PBEsol run on tetragonal TaSiP (P4/nmm, No. 129), (100) face, 5.1 Å film finished: E_surf = 2.39 J m⁻²
MACE-MPA-0 (machine-learned potential) run on orthorhombic Ta4TiC5 (Immm, No. 71), (010) face, 8.8 Å film finished: E_surf = 2.03 J m⁻²
r2SCAN run on orthorhombic LaYPd2In4 (Amm2, No. 38), (010) face, 6.8 Å film finished: E_surf = 1.13 J m⁻²
r2SCAN run on Rh5Pt3 (P4/mmm), (110) surface, 3.8 Å film finished: E_surf = 2.41 J m⁻²
LDA run on monoclinic CaBiO2Cl (P21/m, No. 11), (010) face, 4.1 Å film (remark: doubtful: it includes the strain energy of another functional's geometry) finished: E_surf = 0.63 J m⁻²
r2SCAN+D3(BJ)-ATM run on tetragonal RbLi2F3 (I4/mmm, No. 139), (100) face, 5.8 Å film finished: E_surf = 0.59 J m⁻²
MS1 run on tetragonal Rh2CoSn (I4/mmm, No. 139), (100) face, 4.0 Å film (remark: doubtful: it includes the strain energy of another functional's geometry) finished: E_surf = 1.86 J m⁻²
PBEsol run on cubic MgGa12 (Im-3, No. 204), (001) face, 3.9 Å film finished: E_surf = 0.69 J m⁻²
r2SCAN run on tetragonal Sc5SiS4 (I4/m, No. 87), (110) face, 5.8 Å film finished: E_surf = 0.92 J m⁻²
HSE06 run on orthorhombic Ti2TaGe6 (C222, No. 21), (001) face, 20.2 Å film (remark: doubtful: it includes the strain energy of another functional's geometry) finished: E_surf = 1.81 J m⁻²
r2SCAN run on scheelite-type calcium molybdenum oxide (I41/a, No. 88), (001) face, 8.5 Å film finished: E_surf = 0.56 J m⁻²
OFR2 run on tetragonal Hf2In4Ga (P4/mbm, No. 127), (100) face, 15.0 Å film (remark: doubtful: it includes the strain energy of another functional's geometry) finished: E_surf = 1.39 J m⁻²